B1 Ir6 Zr2 in Fm3̄m, cubic was studied in sX-LDA, where its calculated band gap equals 0.00 eV.